Simulation summary

Cu (space group Fm-3m), cleavage through a sheet of Ir on Cu sites in the (111) plane, 4.52 Ir per nm² or 1 per 4 primitive cells of the plane, neutral cell, cut between atomic planes 2.06 Å apart | PBEsol on rescaled r²SCAN geometries (remark: not checked against measurements) | rigid ΔW_sep per Ir atom (doped minus pure crystal): 0.34 eV | ideal cleavage strength (rigid separation, estimated at the opening where the r2SCAN stress peaks): 26.6 GPa | relative change in peak traction compared with the pure crystal, estimated at the r2SCAN peak opening: 12.3 %